DFT results

Compound & Space group & System & Functional & Remark & Energy difference ΔE with respect to the C2/m arrangement having 44% dissimilar-atom pairs [meV/atom] \\
\hline
Zr2TiN3 & C2/m & C2/m order with 50% unlike pairs & PBEsol & doubtful: it includes the strain energy of another functional's geometry & 7.976 \\